According to DFT (r2SCAN), SrMgGe in Pnma, no. 62 has a strongest infrared line of 234 cm-1, a strongest infrared line's intensity of 194 km/mol, a total infrared intensity of 1084 km/mol and a highest polar longitudinal frequency of 258 cm-1.
According to r²SCAN+rVV10 and r²SCAN, Cd₂SnSiAs₄ in I-4, no. 82 has a strongest infrared line of 377 cm-1, a strongest infrared line's intensity of 570 km/mol, a total infrared intensity of 1635 km/mol and a highest polar longitudinal frequency of 385 cm-1.
According to DFT (r2SCAN), Th₂O(PO₄)₂ in Cmce, no. 64 has a strongest infrared line of 918 cm-1, a strongest infrared line's intensity of 2562 km/mol, a total infrared intensity of 14398 km/mol and a highest polar longitudinal frequency of 1223 cm-1.
According to DFT (r2SCAN), CuScS₂ in P3m1, no. 156 has a strongest infrared line of 238 cm-1, a strongest infrared line's intensity of 1523 km/mol, a total infrared intensity of 2107 km/mol and a highest polar longitudinal frequency of 395 cm-1.